## Pb$_{2}$ThHfS$_{6}$ in P2$_{1}$/c
r2SCANh results
net magnetic moment μ: 0.00 Bohr magnetons per atom

## CeCuSi in P6$_{3}$/mmc
r2SCAN results
volumetric mass density: 6.26 g/cm³
energy relative to competing phases: -50 meV atom⁻¹
cohesive energy per atom: 4.81 eV atom⁻¹
D(E$_{F}$): 0.60 per eV per atom

## ordered Ge$_{0.125}$Si$_{0.875}$ in I2$_{1}$3
r2SCAN+rVV10 results
net magnetic moment μ: 0.00 Bohr magnetons per atom

## Cs$_{3}$Co$_{2}$NbN$_{4}$ in P-1
HSE06 results
calculated E$_{g}$^dir: 1.87 eV

## Cu$_{3}$VO$_{4}$ in I-42m
r2SCAN+U results
formation energy: -1.34 eV atom⁻¹

## Sc$_{2}$Al$_{2}$C$_{3}$ in R-3m, start: r²SCAN
G0W0 from r2SCAN results
G0W0-corrected r2SCAN minimum direct band gap: 1.21 eV
G₀W₀/r²SCAN gap difference E$_{g}$(direct) − E$_{g}$(fundamental): 0.56 eV

## CsSc3HfS6 in P21/m
r2SCAN results
formation energy: -2.01 eV atom⁻¹

## Y$_{3}$Ni$_{2}$RhAs$_{3}$ in Cmcm
r2SCAN results
volumetric mass density: 7.04 g/cm³
energy relative to competing phases: 43 meV atom⁻¹
cohesive energy per atom: 5.16 eV atom⁻¹
D(E$_{F}$): 0.26 per eV per atom

## SmAgTiO$_{4}$ in P-42$_{1}$m
r2SCAN results
remark: 4f moments left out
net magnetic moment μ: 0.00 Bohr magnetons per atom

## HgZnGa3As3Se2 in Cc
r2SCAN results
ionisation energy of a hydrogen-like donor: 4.3 meV
effective Bohr radius of a hydrogenic donor: 122.5 angstrom
static dielectric constant for point-charge screening: 13.8

## ordered IrSb$_{0.5}$P$_{1.5}$ in P2$_{1}$
the study of doping limits (r2SCAN+rVV10, against HSE06's band edges) results
E$_{C}$ − E$_{F}$ at the n-type doping limit: 0.05 eV

## (101) Na$_{4}$Bi$_{2}$S surface in I4/mmm
r2SCAN results
remark: on (101), C next to Na, O to Bi and Na
energy barrier for dissociating gaseous CO$_{2}$ on the surface (r²SCAN): 0.46 eV
energy barrier for CO$_{2}$ dissociation from the molecularly adsorbed state (r²SCAN): 1.23 eV
transition-state (TS) energy for CO$_{2}$ splitting at the r2SCAN level: 0.46 eV
r2SCAN energy of CO$_{2}$ fragments coadsorbed on neighboring sites: 0.34 eV

## CsPt50 in I4/m
r2SCAN results
calculated E$_{gap}$: 0.00 eV

## ZnBe$_{4}$S$_{5}$ in P2$_{1}$
r2SCAN results
calculated E$_{g}$^dir: 4.35 eV

## Li$_{2}$Mg$_{30}$Zn$_{8}$O$_{39}$ in P4/mmm
r2SCAN results
volumetric mass density: 4.20 g/cm³
energy relative to competing phases: 33 meV atom⁻¹
cohesive energy per atom: 4.87 eV atom⁻¹

## (001) Zr$_{2}$SiAsSeS surface in P-4m2
r2SCAN results
remark: on (001), next to Se and Zr
energy barrier for dissociating gaseous H$_{2}$ on the surface (r²SCAN): 2.08 eV
transition-state (TS) energy for H$_{2}$ splitting at the r2SCAN level: 2.08 eV
r2SCAN energy of H$_{2}$ fragments coadsorbed on neighboring sites: 1.80 eV

## K$_{4}$Ba$_{8}$SbAs$_{3}$O$_{4}$ in P1
r2SCAN+rVV10 results
net magnetic moment μ: 0.00 Bohr magnetons per atom

## BiCuI$_{4}$ in P4$_{1}$22
r2SCAN results
formation energy: -0.39 eV atom⁻¹

## Rb$_{5}$AgP$_{2}$ in P6$_{3}$/mmc
HSE06 results
calculated E$_{gap}$: 0.87 eV

## CaRh$_{3}$Te$_{6}$ in P-31m
r2SCAN results
volume per atom: 28.0 Å³/atom

## RuSi$_{2}$ in Cmce
the study of doping limits (r2SCAN, against HSE06's band edges) results
p-type pinning level E$_{pin}$ − E$_{VBM}$: -0.69 eV
E$_{C}$ − E$_{F}$ at the n-type doping limit: 0.13 eV

## Sr$_{7}$PtSn$_{8}$O$_{24}$ in P4/mmm
r2SCANh results
calculated E$_{gap}$: 2.13 eV

## V$_{4}$Ir in I4/m
r2SCAN results
volume per atom: 13.2 Å³/atom

## Cs$_{2}$CuGaBi$_{2}$ in P4$_{2}$/m
r2SCAN results
formation energy: -0.27 eV atom⁻¹